Calculations on InPSe₂S₂ (C2, no. 5) with an optimally tuned hybrid (PBE-based) yield a tuned amount of Fock exchange in the short range of 31.9 % and a spread of the WF selected for tuning of 2.26 Å².

Calculations on Li₃Pb₂Lu₃Te₈ (P2/m, no. 10) with r²SCAN+rVV10 yield a density ρ of 6.89 g/cm3, an energy relative to competing phases of 40 meV per atom and a cohesive energy of the solid of 3.98 eV per atom.